First-principles data

DFT-PBEsol predicts that the (11-20) surface of Zr2C (R-3m) (6.6 Å film) has a calculated energy band gap of 0.00 eV. r²SCAN+rVV10 predicts that neutral antisite Ti on the Pt sublattice (TiPt) (next to 6 Ni, 2 Pt and 4 Ti) in Ni3Pt3Ti2 (Pmmm, orthorhombic) (32-site supercell) has an average DOS within approximately ±0.4 eV of the Fermi level of 0.511 states/eV per atom, a spin polarisation near the Fermi level of 4.22 %, a total spin moment m_s of the cell of 1.542 Bohr magnetons and a maximum site-projected spin moment of 0.591 Bohr magnetons.